Q: What does r2SCAN+rVV10 give for Cd8Cl2Te7 (Cm, #8)?
A: The ΔH_f is -0.62 eV/atom.

Task: estimate the DFT-r2SCAN result for C3K2O4Ti5 (R-3m, #166).
Answer: ΔH_f -1.96 eV/atom

Task: estimate the r2SCAN+rVV10 result for N3NaSn2 (Cmc21, #36).
Answer: ΔH_f -0.10 eV/atom

Q: What does DFT-r2SCAN give for BiPt2Te3 (P3m1, #156)?
A: The ΔH_f is -0.40 eV/atom.

Q: What does DFT-r2SCAN give for LiPdBe2 (Fm-3m)?
A: The ΔH_f is -0.26 eV/atom.

Task: estimate the r2SCAN+rVV10 result for Y2MgSe4 (P2/m).
Answer: ΔH_f -1.94 eV/atom

Task: estimate the DFT-r2SCAN result for Cu2AlBS4 (I-42m).
Answer: ΔH_f -0.66 eV/atom

Q: What does DFT-r2SCAN give for Ta6NbGe (Pmm2)?
A: The ΔH_f is -0.14 eV/atom.

Task: estimate the DFT-r2SCAN result for Rb2NbVO6 (P21/m).
Answer: ΔH_f -2.62 eV/atom

Task: estimate the DFT-r2SCAN result for AsBiK2Sn2 (Pca21, #29).
Answer: ΔH_f -0.42 eV/atom

Task: estimate the r2SCAN+rVV10 result for ClHgO3P (P21, #4).
Answer: ΔH_f -1.65 eV/atom

Task: estimate the r2SCAN+rVV10 result for CCl2Hf2In3 (P-3m1, #164).
Answer: ΔH_f -1.05 eV/atom

Q: What does r2SCAN+rVV10 give for Cl6OTeW (C2, #5)?
A: The ΔH_f is -1.12 eV/atom.

Q: What does DFT-r2SCAN give for AlMg (P4/mmm, #123)?
A: The ΔH_f is 0.01 eV/atom.

As measured, V2C (phase not stated) has a formation enthalpy of -147.5 kJ/mol (298 K).
Q: What does DFT-r2SCAN give for V2C (divanadium carbide) (P-3m1, #164)?
A: The ΔH_f is -0.56 eV/atom.

Q: What does r2SCAN+rVV10 give for BiNNd2 (P4/nmm, #129)?
A: The ΔH_f is -1.43 eV/atom.